1. the reaction Ru(C6H6)(chd)* → Ru(cyclo[CH2CHCHCHCHCH])(C6H6)* + H* on Ru(10-15) precovered with 5.9 NH per nm², 1.69 nm² cell, chd: 1,3-cyclohexadiene: harmonic transition-state theory on optB88-vdW//rev-vdW-DF2 (remark: the same calculation in rev-vdW-DF2 missed its lab check on clean surfaces' barriers; the layer rearranges into a higher form than its reference, and a lower one may exist; the barrier may be far too high, as the path may not begin at the reactant's lowest pose; the search may have missed a lower arrangement of the layer; DFT didn't follow the whole path; may be too fast, as any rise to the separated fragments isn't counted) log10 of the forward rate constant in s⁻¹ (200 °C) 1.7, log10 of the forward rate constant in s⁻¹ (300 °C) 3.6, log10 of the forward rate constant in s⁻¹ (400 °C) 4.9